Simulation summary

According to PBEsol, Sc4Al3GaO12 (space group R3) has a ΔE_mix vs. R32 ScAlO3 and R32 ScGaO3 of -0.051 meV per atom. According to PBEsol+D3(BJ), the neutral strontium vacancy in cubic perovskite strontium metasilicate (supercell size: 40 atoms, reference: pure elements) (remark: doubtful: it includes the strain energy of another functional's geometry) has a defect formation enthalpy ΔHf of 9.18 eV. At the r²SCAN level, InAlO3 (space group R3m) shows an average electron effective mass of 0.29 mₑ. According to LDA, LiAuSn2 (space group P-3m1) (remark: without LO-TO splitting) has a highest-frequency Γ mode without LO–TO splitting of 411 1/cm. According to PBEsol, the (010) surface of Sn2PbSi (space group P21/m) (film 8.9 angstroms in thickness) has an electron work function of 4.51 eV. At the LDA level, Cs2Ge2I3Br3 (space group Cm) shows a ΔHf of -1.29 eV per atom. According to r2SCAN+SOC, the (010) surface of CaPtGa (space group Pnma) (film 8.8 angstroms in thickness) (remark: doubtful: it includes the strain energy of another functional's geometry) has a surface energy of 1.08 J/m². At the r²SCAN level, a (001) film of Ti (about 12 Å thick, with Sb for the outermost Ti) shows an electronic density of states near the Fermi level (within about 0.2 eV) of 0.897 states/eV per atom. According to rev-vdW-DF2, a neutral W-on-Mo antisite (site 1 of 2) in WMo3Te8 (space group P-6m2) (36-atom cell, from the pure elements) has a defect formation enthalpy ΔHf of 0.60 eV. According to PET-OMat-S (machine-learned potential), the neutral silicon vacancy (3-fold site) in Si2CGe (space group P63mc) (supercell size: 32 atoms, reference: pure elements) has a defect formation enthalpy ΔHf of -0.38 eV. At the PBE level, the (100) surface of LaNi2Si2 (space group I4/mmm) (film 8.2 angstroms in thickness) (remark: doubtful: it includes the strain energy of another functional's geometry) shows a surface energy of 1.43 J/m². At the SevenNet-0 (machine-learned potential) level, lead zirconate titanate 50/50 (space group Pmm2) shows a ΔHf of -2.40 eV per atom. According to r2SCAN+D3(BJ), a 2D sheet of indium(II) sulfide (space group P-6m2) (3-layer-thick film) has an ionization energy of 6.22 eV. At the LDA level, a phosphorus substitutional on nitrogen in NiN2O6 (space group Pa-3) (1 of 8 replaced) shows a calculated HOMO-LUMO gap of 0.986 eV. At the PET-OMat-S (machine-learned potential) level, a 2D sheet of PbSiCSn (space group Pmm2) (1 monolayer) (remark: doubtful: it includes the strain energy of another functional's geometry) shows a ΔHf of 0.40 eV per atom. According to PBEsol, a nitrogen substitutional on oxygen in calcite-type indium(III) borate (16.7% N doping) has a total magnetization of the cell of 1 μ_B and a largest local spin magnetic moment μ_spin of 0.549 μ_B. At the PBEsol level, RuCo3Ni2 (space group Pmmm) shows a softest optical mode frequency at q = 0 (negative if unstable) of 95.53 1/cm. According to PBEsol, ferroelectric LiNbO3 (space group R3c) has a calculated energy gap of 3.47 eV. In experiments on it, the band gap is 4.2 eV (trigonal, single crystal). At the MACE-MPA-0 (machine-learned potential) level, Na4SeSO8 (space group F222) shows an atomic volume of 14.0 A^3/atom. At the PET-MAD-S 1.6 (machine-learned potential) level, Ga substituting for Sn (site 2 of 2) in SnC (space group P63mc) (1 in 16) shows a substitution energy of 0.08 eV. According to vdW-DF-cx, the (11-20) surface of trimagnesium diphosphide (space group P-3m1) (film 8.3 angstroms in thickness) (remark: doubtful: it includes the strain energy of another functional's geometry) has a surface energy of 1.09 J/m². At the PBE level, the (010) surface of CdTaVO6 (space group Cm) (film 5.5 angstroms in thickness) shows a CBM depth below vacuum of 5.28 eV. At the PET-OMat-S (machine-learned potential) level, a tantalum substitutional on titanium (site 1 of 2) in MgCdTi2O6 (space group R3) (1 of 8 replaced) shows a substitution energy of 0.34 eV. At the LDA level, body-centered cubic elemental magnesium shows an electronic density of states near the Fermi level (within about 0.4 eV) of 0.419 states/eV per atom, a C11 of 38.05 GPa, a C12 of 39.83 GPa and a C44 of 33.61 GPa. At the AM05 level, the (001) surface of Al4GeO8 (space group C2/m) (film 15.2 angstroms in thickness) shows an ionization energy of 6.62 eV. At the PW91 level, the (001) surface of rock-salt ScSe (space group Fm-3m) (21.6 Å film) shows an electronic density of states near the Fermi level (within about 0.2 eV) of 0.577 states/eV per atom. According to CHGNet 0.3.0 (machine-learned potential), the (010) surface of Ga2AlSbAs2 (space group Imm2) (film 12.5 angstroms in thickness) has a surface energy of 0.27 J/m². At the PBEsol level, a 2D sheet of Ga2TeSe (remark: doubtful) shows an ionization energy of 5.09 eV. At the PBE level, the neutral nitrogen vacancy (next to 1 Al) in In2GaAlN4 (space group Pm) (periodic cell with 32 atoms) shows a largest host-atom relaxation distance of 0.226 Å. According to PBEsol, Mg2ZnHgSeTe3 (space group Pm) has an atomic volume of 30.6 A^3/atom. At the RPBE+D3 level, the (100) surface of SrSnP (space group P4/nmm) (film 10.8 angstroms in thickness) shows an electron work function of 3.39 eV. According to rev-vdW-DF2, Mg3ICl5 (space group P31m) has a B0 of 19 GPa.